First-principles data

KLiZrF6 (P312, #149) by HSE06 => theoretical band gap 9.4 eV
antiperovskite Sr3PbO (Pm-3m), +1% biaxial strain in the (110) plane by HISS+SOC (remark: doubtful: the gap is so narrow that the bands may be crossed or inverted) => theoretical band gap 0.1 eV
MoRh2 (Cmcm, #63), cell parameters taken from MoPd2 by HSE06 => theoretical band gap 0.0 eV [experiment: unstrained MoRh2 (ε, hexagonal, P63/mmc): band gap = 0 eV (a metal, no gap)]
MgHg2Zn3Te6 (P3m1, #156), -2.4% strain applied along the [0001] axis by r2SCAN => theoretical band gap 0.8 eV
YAlCO (P6_3mc, #186) by LDA => theoretical band gap 1.3 eV
full-Heusler HfNi2Sn (Fm-3m, #225) by HSE06 => theoretical band gap 0.0 eV [experiment: band gap = 0 eV (Heusler, a metal, no gap)]
Rb4TeSeS4 (Cm, #8) by WC => theoretical band gap 1.1 eV
Ga7P5As2 (R3m) by r2SCAN+SOC => theoretical band gap 1.4 eV
Cs2NaIrCl6 (Fm-3m, #225), +1.6% strain applied along the [110] axis by r2SCAN+D3(BJ) => theoretical band gap 1.9 eV
Pb2AlNbO6 (Fm-3m, #225), applied [001]–[110] shear of +1.2% by r2SCAN => theoretical band gap 2.9 eV
MnNi3Ga2 (P-3m1), +0.75% biaxial strain in the (0001) plane by HSE06 => theoretical band gap 0.0 eV
MnCoTe (F-43m, #216) by TPSS => theoretical band gap 0.0 eV